Computed values

Ru (P63/mmc), Pt on Ru's site at the I2 stacking fault on (0001) by DFT-r2SCAN (remark: this method missed its lab check) → change in the fault energy per 1% of sites (estimated for a dilute random solution) -16.0 mJ/m²
Ir (Fm-3m), Pb on Ir's site at the intrinsic stacking fault on (111) by DFT-r2SCAN (remark: this method missed its lab check) → change in the fault energy per 1% of sites (estimated for a dilute random solution) -18.5 mJ/m²
Cu (Fm-3m), Ga on Cu's site at the coherent twin boundary on (111) by DFT-r2SCAN (remark: this method missed its lab check) → change in the fault energy per 1% of sites (estimated for a dilute random solution) -2.7 mJ/m²
Au (Fm-3m), Re on Au's site at the intrinsic stacking fault on (111) by DFT-r2SCAN (remark: this method missed its lab check) → change in the fault energy per 1% of sites (estimated for a dilute random solution) 6.0 mJ/m²